Simulation summary

[HSE12] KLi2SbSe4 in I-42m, (100) surface, 10.5 Å film: VBM depth below vacuum = 6.64 eV
[vdW-DF] Re2STe3 in P-1, sheet, 1 layer (remark: doubtful: it includes the strain energy of another functional's geometry): E_f = 0.03 eV/atom
[r²SCAN] Al1 Au1 in #162, Cd substituting for Al (CdAl), 1 in 18: a-axis lattice constant = 7.443 Å, unit cell dimension c = 4.773 Å, average bond length at the dopant site (5 nearest neighbors) = 2.778 Å, volume change per atom = 1.349 %
[MACE-MPA-0 (machine-learned potential)] As1 Nb1 O8 Yb2 in #119: polycrystalline shear wave velocity = 1.633 km s⁻¹, Debye temperature Θ_D from the average sound velocity = 224.1 K
[r2SCAN+rVV10+SOC] ordered In0.5Ga0.5As0.5Sb0.5(110) surface in #17, 8.6 Å film: E_vac − E_CBM = 3.80 eV
[HSE] Ge1 La1 N1 Ni1 in #129, neutral La vacancy (VLa), 32-atom cell, from the pure elements (remark: doubtful: it includes the strain energy of another functional's geometry): E_form = 4.85 eV
[GGA-PBEsol] Hf1 N1 Zr1 in #156: Debye temperature Θ_D from the average sound velocity = 335.9 K
[r²SCAN] N4 Nb1 Zr3 in #166: E_f = -1.74 eV/atom
[MACE-MPA-0 (machine-learned potential)] Au1 Zn5 in #11 (remark: doubtful): E_f = -0.09 eV/atom
[r2SCAN+rVV10] Cl2 H2 Mo1 O3 in #31, Ta substituting for Mo (TaMo), 1 in 4: net spin magnetization integrated over the cell = 1 μ_B, maximum atom-resolved spin moment = 0.635 μ_B
[GGA-PBEsol] Ba1 Co1 O5 Ta1(010) surface in #15, 9.5 Å film: maximum atom-resolved spin moment = 2.896 μ_B
[DFT-LDA] SnSiTe3 in P-31m, sheet, 2 layers: electronic density of states near the Fermi level (within about 0.2 eV) = 0.384 states/eV per atom
[DD-RSH-CAM] B3 Ca4 Lu1 O10 in #8, neutral B vacancy (VB) (site 2 of 2), 36-atom cell (remark: doubtful): calculated width of the largest electronic gap close to E_F = 4.664 eV
[r²SCAN] Ga2 Pt1 Rh3 in #10, neutral Rh antisite on the Ga site (RhGa), 24-atom cell, from the pure elements: E_form = 1.96 eV
[GGA-PBEsol] Cu3 Sn1 in #194, Mg substituting for Sn (MgSn), 1 in 6: electronic density of states near the Fermi level (within about 0.4 eV) = 0.290 states/eV per atom
[N12] Ag1 S2 Y1(100) surface in #10, 19.4 Å film: VBM depth below vacuum = 4.80 eV